| formula | symmetry | case | method | remark | result |
|---|---|---|---|---|---|
| monoclinic (P21/c) HfO2 with Al on 12.5% of the cation sites and compensating vacancies on 3.12% of the O sites | - | clamped to the polar phase's (001) plane at -2% biaxial strain, in its own lowest orientation, one quasi-random Hf28Al4O62 cell | r2SCAN meta-GGA | not checked against measurements | shortest edge of the pseudocubic cell 4.883 Å; middle edge of the pseudocubic cell 5.172 Å; longest edge of the pseudocubic cell 5.269 Å |
| Mo(110) precovered with 0.5 ML O in threefold hollow sites (2×1), with 14.3 F/nm² then adsorbed | - | reaction F(g) → F(surface), 1.12 nm² slab cell | r2SCAN+rVV10 | this method missed its lab check; a rebuilt layer, which a real surface needn't reach | mean reaction energy (from zero up to this coverage) -4.44 eV |
| unsupported (100) nanosheet comprising 6 cationic layers of m-ZrO₂ (P21/c) | - | uncapped, biaxial strain: -3% | one-shot HSE06 on r2SCAN+rVV10 orbitals and geometries | not checked against measurements; the k-mesh can miss a band edge | electron affinity (from the bulk band edge, mean of both faces) 2.81 eV |
| breakup of surface-bound O₂ into 2 adsorbed O on Mo₃Si(110) terminated by Si | - | - | RPBE//rev-vdW-DF2 | not checked against measurements | reaction energy (each species adsorbed separately) -3.40 eV |
| wurtzite-type Al₀.₆₇Sc₀.₃₃N with lanthanum substituted on 4.17% of the cation sites | - | σ = 0, monodomain, single SQS configuration, Al₃₀Sc₁₆La₂N₄₈ | r2SCAN meta-GGA | the same calculation in r2SCAN+rVV10 missed its lab check | piezoelectric constant d33 20.3 pm/V; piezoelectric constant d31 -7.5 pm/V; piezoelectric constant d15 -3.5 pm/V; piezoelectric constant d33,f of a clamped film (along c) 11.39 pm/V |
| diamond cubic elemental silicon | Fd3̄m | Au at a substitutional site (AuSi), charge 0, spin 1/2, about C1 symmetry, nucleus: Si with 3 Si at 2.30 to 2.39 Å and 1 Au at 2.41 Å, 3.82 Å from the atom with the most spin | HSE06 hybrid DFT | not the lowest state that a search found; the ground state is unsure | net spin on the atom (in its Voronoi cell) -0.056 electrons; net s spin on the atom (in its PAW sphere) -0.006 electrons; net p spin on the atom (in its PAW sphere) -0.029 electrons; net d spin on the atom (in its PAW sphere) 0.004 electrons |
| hydrogenated amorphous silicon carbonitride (SiCN:H) with 39% H (modelled as Si36N22C28H54) | - | one H2O molecule | PBE0-D3(BJ) on r2SCAN+rVV10 geometries | not checked against measurements; the glass is a bond-switching model; for the intact gas, which may also react with the glass | solution energy at the lowest site (from the free gas, negative if bound, median over 5 cells) -0.56 eV |
| tantalum heminitride | P3̄1m | interstitial Cl diffusion, at rest Cl takes a site of N and pushes that atom out, at the highest saddle for diffusion within the (001) plane, Cl next to 6 Ta and 4 N | r2SCAN meta-GGA | rough, from a coarse k-mesh | relaxation volume 15.2 Å³ |
| methylated amorphous SiO₂ with 2.8 × 10¹⁴ Si-CH₃/cm² and 1.4 × 10¹⁴ OH/cm² (SiOCH model) | - | reaction O-H* + CoCp2 → O-Co(C5H5)* + CpH (CoCp2 = bis(cyclopentadienyl)cobalt) at a full inhibitor layer of acetic acid (bound by AcOH + OH* → C2H3O2* + H2O; 0.7 per nm²), 1.45 nm² surface unit cell, gas-phase pressure of 10 Pa | transition-state theory on HSE06-D3(BJ)//r2SCAN+rVV10 | not checked against measurements; from a constrained structure, not a true saddle; its electronic state is in doubt; one patch of a glass that a learned potential made; the slab may have a lower form; the true top may be higher; with estimated vibrations | log10 of the net rate per site in s⁻¹, ignoring competing reactions (150 °C) -12.6; log10 of the net rate per site in s⁻¹, ignoring competing reactions (250 °C) -10.2; log10 of the net rate per site in s⁻¹, ignoring competing reactions (350 °C) -8.6 |
| In-doped tetragonal (P42/nmc) ZrO₂ with In on 12.5% of cation sites and compensating vacancies on 3.12% of O sites | - | fully relaxed, single Zr₂₈In₄O₆₂ SQS | HSE06 on r2SCAN+rVV10 geometries | not checked against measurements | computed band gap (counting any defect levels) 4.87 eV |
| ZB AlN containing 16.7% strontium and 16.7% zirconium (cation basis) | - | fully relaxed, single Al₃₂Sr₈Zr₈N₄₈ SQS | HSE06 on r2SCAN+rVV10 geometries | this method missed its lab check | computed band gap (counting any defect levels) 2.75 eV |
| pristine W(110) | - | C atom (bonded to H and 2 C, and to W of the surface) of intact adsorbed acetylacetone (enol), 0.88 nm⁻² coverage | RPBE ΔSCF on r2SCAN+rVV10 geometries | its lab check passed, but had no case like this | core-level C 1s binding energy (from the Fermi level, calibrated to one measured line) 284.11 eV |